Q: What does RPBE ΔSCF on r2SCAN+rVV10 geometries give for a surface Ru atom (bonded to 9 Ru, and to F and Mo of the adsorbate; level with the adsorbate-free surface's top heavy atom) beside intact adsorbed MoF6 on bare Ru(0001) (coverage 0.99 per nm²) (remark: its lab check passed, but had no case like this; at best metastable, as a reacted form is lower)?
A: The Ru 3d5/2 core-level binding energy (CLBE, Fermi-level reference, aligned to one measured peak) is 279.95 eV and the Ru 3d5/2 core-level shift with respect to the substrate line is -0.04 eV.